Simulation summary

formula & case & functional & shortest Hf–O bond length [Å] & largest bonded Hf–O distance [Å] & interatomic distance of the Hf-C bond (substrate to adsorbate) [Å] \\
\hline
clean ($\bar{1}$11) face of HfO$_2$ in the monoclinic phase & surface Hf atom (bonded to 6 O, and to C of the adsorbate; 0.8 Å below the adsorbate-free surface's top heavy atom) beside intact adsorbed InMe3, coverage 0.76 per nm² & r²SCAN+rVV10 & 2.07 & 2.26 & 2.63 \\